1. HfTiV6 (space group P2_1/m), (2,2) superlattice: r²SCAN density 7.426 g cm⁻³, mean distance to the closest neighbouring atom 2.582 angstrom, a-axis lattice constant 6.066 angstrom, b-axis length 3.051 angstrom, c lattice constant 12.86 angstrom, β (conventional cell) 92.00 degrees